Calculated properties

non-crystalline InGaZnO4 formed by cooling at 270 kelvin per picosecond, O atom (bonded to 2 In and 2 Zn; 2.74 Å from the defect) at an O vacancy holding two H (charge +2; as one H on metal and a hydroxyl; the missing O was bonded to 2 Ga and 1 Zn; nearest metals Ga at 1.8 Å, Zn at 1.9 Å, Ga at 2.4 Å, In at 2.8 Å and Zn at 3.6 Å); DFT (r2SCAN) (remark: such values missed their lab check; a learned potential made the glass; includes a lasting rearrangement of the glass); ¹⁷O NMR quadrupolar coupling parameter C_Q -2.46 MHz; electric field gradient asymmetry parameter 0.30